First-principles data

| Crystal | Symmetry | Method | Remark | Result |
|---|---|---|---|---|
| orthorhombic SnPbMg2Cs4 | Amm2 | r2SCAN shifted to the HSE06 gap+SOC | - | refractive index along the a axis at 589 nm 2.85; refractive index along the b axis at 589 nm 2.44; refractive index n_c at 589 nm 2.82 |
| orthorhombic Ni6CoV | Amm2 | DFT (r2SCAN) | - | saturation magnetisation μ_0M_s 0.43 T; spin polarization P at the Fermi energy -72 % |
| trigonal Zn8AgSc3 | P3m1 | DFT (r2SCAN) | - | Re ε_r at 633 nm wavelength -9.1; imaginary part of the dielectric constant at a wavelength of 633 nm 18 |
| tetragonal RbCsGeCl4 | I4mm | r2SCAN+rVV10 shifted to the HSE06 gap | - | ordinary refractive index at 589 nm 2.61; refractive index n_c at 589 nm 1.89 |
| cubic BiNaFr2I6 | Fm-3m | r2SCAN+rVV10 | - | volume per atom 46 Å3/atom |
| monoclinic CdPbSrO4 | P2/m | DFT (r2SCAN) | - | valence-band separation E_v1 − E_v2 0.00 eV |
| monoclinic AlCsP2Se3S4 | C2 | r2SCAN+rVV10 | - | shortest P–S bond length 2.02 angstrom; shortest P–Se bond length 2.19 angstrom; shortest Al–S bond length 2.44 angstrom; shortest Cs–S bond length 3.60 angstrom |
| orthorhombic Cu6Pd6Y | Immm | DFT (r2SCAN) | - | zz component of the Y electric-field-gradient tensor in its principal axis system 2.60 ×10²¹ V/m²; asymmetry parameter of the electric field gradient at Y 0.05 |
| skutterudite Sn3Ir2Te3 | R-3 | r2SCAN+rVV10 | - | valence-band separation E_v1 − E_v2 0.77 eV |
| tetragonal ordered Hf0.5Zr0.5NbSn | I4mm | DFT (r2SCAN) | metallic, and in good metals electrons carry most of the heat | Pugh's ductility index (B/G) 3.00; speed of longitudinal sound waves 4.59 km s⁻¹; transverse acoustic velocity 2.20 km s⁻¹; average elastic wave velocity v_m 2.48 km s⁻¹; characteristic Debye temperature Θ 267 K; κ_ph,min 0.66 W/(m K) |
| C16H24Br2O8 | P-1 | r2SCAN+rVV10 | - | calculated energy gap 3.3 eV |
| tetragonal ZnRh5Nb4 | P4/mmm | DFT (r2SCAN) | - | CIE L* 83; a* value -1; b* (CIELAB color) 3; CIELAB chroma 4 |